Calculated properties

When the removal of one surface atom as AsBr3(g) on bare GaAs(110) following bromine adsorption, 3.0 × 10¹⁴ cm⁻² Br added (A = 1.35 nm² per surface cell) is calculated with RPBE//r2SCAN+rVV10 (remark: not checked against measurements; a rebuilt layer, which a real surface needn't reach; an upper bound), the lowest removal energy found among the sites, with any ligands supplied by the surface is 2.89 eV.
We ran rev-vdW-DF2//r2SCAN+rVV10 on the removal of one surface atom as SiCl(g) on 4H-SiC(0001) terminated by one H per top-layer Si atom, after adsorption of 3.1 HCl nm⁻² (A = 0.98 nm² per surface cell) (remark: not checked against measurements; a rebuilt layer, which a real surface needn't reach; an upper bound; on the hexagonally stacked one of this polytype's two terraces) and found that its lowest removal energy found among the sites, with any ligands supplied by the surface is 8.45 eV.
When the removal of one surface atom as Mo(g) on H adsorbed on clean Mo(100), coverage 15.2 nm⁻² (A = 0.79 nm² per surface cell) is calculated with rev-vdW-DF2//r2SCAN+rVV10 (remark: not checked against measurements; an upper bound; r2SCAN+rVV10's magnetism here may be an artefact), the lowest removal energy found among the sites, with any ligands supplied by the surface is 7.38 eV.
When the removal of one surface atom as GeF2(g) on Ge(100) 2×1 with both atoms of every dimer bearing one Cl, and F in place of 3.1 Cl per nm² (A = 1.28 nm² per surface cell) is calculated with rev-vdW-DF2//r2SCAN+rVV10 (remark: not checked against measurements; an upper bound), the lowest removal energy found among the sites, with any ligands supplied by the surface is 2.17 eV.
We ran r2SCAN+rVV10 on the removal of one surface atom as SiCl4(g) on Si(111)(2×2) + 5.2 Cl/nm², adsorbed on the bare adatom–rest-atom surface (A = 1.53 nm² per surface cell) (remark: not checked against measurements; a rebuilt layer, which a real surface needn't reach; an upper bound) and found that its lowest removal energy found among the sites, with any ligands supplied by the surface is 5.20 eV.
When the removal of one surface atom as NH3(g) on GaN(10-10) terminated with one F per top Ga and one H per top N, after adsorption of 8.1 HF per nm² (A = 0.99 nm² per surface cell) is calculated with rev-vdW-DF2//r2SCAN+rVV10 (remark: not checked against measurements; a rebuilt layer, which a real surface needn't reach; an upper bound), the lowest removal energy found among the sites, with any ligands supplied by the surface is 1.62 eV.
When the removal of one surface atom as NH3(g) on β-Si3N4(0001) with 6.0 OH and 6.0 NH per nm², after adsorbing 1.3 HCl per nm² (1.50 nm² cell) is calculated with rev-vdW-DF2//r2SCAN+rVV10 (remark: not checked against measurements; a rebuilt layer, which a real surface needn't reach; an upper bound; the starting surface has a lower form), the lowest removal energy found among the sites, with any ligands supplied by the surface is 3.42 eV.
When the removal of one surface atom as AlF3(g) on AlN (0001) face bearing H2O on one in four first-layer Al atoms and OH on all the others, once it has adsorbed 8.0 HF/nm² (A = 1.00 nm² per surface cell) is calculated with HSE06//r2SCAN+rVV10 (remark: not checked against measurements; a rebuilt layer, which a real surface needn't reach; an upper bound; the polar slab has an unscreened field; the starting surface has a lower form), the lowest removal energy found among the sites, with any ligands supplied by the surface is 4.07 eV.
When the removal of one surface atom as InI(g) on bare InP(110) following iodine adsorption, 4.1 × 10¹⁴ cm⁻² I added (A = 1.47 nm² per surface cell) is calculated with HSE06//r2SCAN+rVV10 (remark: not checked against measurements; a rebuilt layer, which a real surface needn't reach; an upper bound), the lowest removal energy found among the sites, with any ligands supplied by the surface is 2.89 eV.
When the removal of one surface atom as ZnBr2(g) on Br-substituted, initially bare wurtzite ZnO(10-10) (1.5 O nm⁻² removed, 2 Br added per O removed) (A = 1.34 nm² per surface cell) is calculated with HSE06//r2SCAN+rVV10 (remark: not checked against measurements; a rebuilt layer, which a real surface needn't reach; an upper bound), the lowest removal energy found among the sites, with any ligands supplied by the surface is 2.29 eV.
When the removal of one surface atom as Ir(g) on O adsorbed on clean Ir(111), coverage 1.3 nm⁻² (A = 0.76 nm² per surface cell) is calculated with rev-vdW-DF2//r2SCAN+rVV10 (remark: not checked against measurements; an upper bound), the lowest removal energy found among the sites, with any ligands supplied by the surface is 9.10 eV.
When the removal of one surface atom as H2O(g) on MgO(111) fluorinated to 13.1 bridging F per nm², then loaded with 8.7 adsorbed HF per nm² (A = 0.92 nm² per surface cell) is calculated with r2SCAN+rVV10 (remark: not checked against measurements; a rebuilt layer, which a real surface needn't reach; an upper bound), the lowest removal energy found among the sites, with any ligands supplied by the surface is 1.28 eV.
When the removal of one surface atom as Rh(g) on initially bare Rh(100), after adsorbing 7.0 Cl per nm² (1.15 nm² cell) is calculated with r2SCAN+rVV10 (remark: not checked against measurements; an upper bound; its electronic state is in doubt; r2SCAN+rVV10's magnetism here may be an artefact), the lowest removal energy found among the sites, with any ligands supplied by the surface is 5.78 eV.
When the removal of one surface atom as AuO(g) on O adsorbed on clean Au(111), coverage 1.1 nm⁻² (A = 0.87 nm² per surface cell) is calculated with rev-vdW-DF2//r2SCAN+rVV10 (remark: not checked against measurements; an upper bound), the lowest removal energy found among the sites, with any ligands supplied by the surface is 4.48 eV.